formula	space group	theory	remark	result
TiCoLiSe3	P21/m	r²SCAN	-	me*[010] 0.57 m_0; a-axis electron effective mass 2.5 m_0; out-of-plane (⊥ ab) electron effective mass m* 6.0 m_0
VPu6O12	P-1	r2SCAN+U	-	plasma energy 0.29 eV; r.m.s. Fermi speed 0.34 ×10⁵ m/s; λ × ρ0 216 ×10⁻¹⁶ Ω m²; ωp,min 0.19 eV; maximum Drude plasma frequency 0.39 eV; electrical resistivity times electron mean free path (ρ·λ) for transport along the best axis 136 ×10⁻¹⁶ Ω m²
AlPdCa2O6	P21/c	r²SCAN	-	net magnetic moment μ 0.00 μB/atom
SnGa2Zn	Cmcm	r²SCAN	-	reflectance at 450 nm 88 %; reflectance at 550 nm 86 %; reflectance at 633 nm 85 %; reflectance at 650 nm 85 %
TaYPb2O6	C2/m	r2SCAN shifted to the HSE06 gap+SOC	-	n (E ∥ b, λ = 589 nm) 2.48; 589 nm index of refraction with vibration direction nearly normal to (001) 2.48; refractive index at 589 nm in a direction 8° from the a axis 2.53
C7H5AlCl2O2	P-1	r2SCAN+rVV10	-	distance between the nearest hydrogen and carbon atoms 1.08 Å; distance between the nearest carbon and oxygen atoms 1.27 Å; nearest-neighbour spacing d(C–C) 1.38 Å; distance between the nearest aluminum and oxygen atoms 1.76 Å; distance between the nearest aluminum and chlorine atoms 2.11 Å
PaBa2O3N	Immm	r²SCAN	-	splitting of the top two valence bands 1.23 eV
SnVNbTi	F-43m	r²SCAN	-	3d orbital population per Ti atom (occupied states) 3.0; occupied Ti 3d band centre relative to EF -1.74 eV; 4d orbital population per Nb atom (occupied states) 4.5; occupied Nb 4d band centre relative to EF -2.10 eV; 3d orbital population per V atom (occupied states) 3.9; occupied V 3d band centre relative to EF -1.70 eV
BiTmCa2O6	R3	HSE	4f levels left out	calculated min. direct gap 3.90 eV; calculated energy gap including spin-orbit interaction 3.74 eV; calculated direct band gap with SOC 3.91 eV
Pu2LaTl3Se6	C2/m	r2SCAN+rVV10	-	effective hole mass mh along the reciprocal axis a* 15 m_0; hole effective mass along the b axis 22 m_0; hole eff. mass (c direction) 44 m_0
Nb2Ni3B2	Cmmm	r²SCAN	-	imaginary part of the interband dielectric function at 0.5 eV 76; imaginary part of the interband dielectric function at 0.75 eV 57; imaginary part of the interband dielectric function at 1 eV 50; imaginary part of the interband dielectric function at 1.25 eV 41; imaginary part of the interband dielectric function at 1.5 eV 34; imaginary part of the interband dielectric function at 2 eV 25
monoclinic Na3YCl6	P21/c	r2SCAN+rVV10 shifted to the HSE06 gap	-	lowest photon energy with direct absorption coefficient α_dir ≥ 1 μm⁻¹ 6.76 eV; calculated offset of the absorption onset above the band gap 0.09 eV; lowest photon energy with direct absorption coefficient α_dir ≥ 10 μm⁻¹ 6.82 eV; α_dir(589 nm) 0.00 per μm; ideal solar conversion efficiency of a 0.5 micron thick PV cell without phonon-assisted absorption 0.0 %
CuGdOSe	P4/nmm	r²SCAN	-	average electron effective mass 0.31 m_0
SrS3O9	P21	HSE	-	calculated band gap Eg 5.02 eV
Al3AuPdNiHf3	P-6	r²SCAN	-	bulk modulus B 155 GPa
Tl2KBrF2	P21/m	r2SCAN+rVV10	-	magnitude of e²qQ/h at the Br site 49.6 MHz; highest ν_NQR(Br) 25.2 MHz; fluorine electric field gradient (Vzz) 4.37 ×10²¹ V/m²; asymmetry parameter of the electric field gradient at F 0.49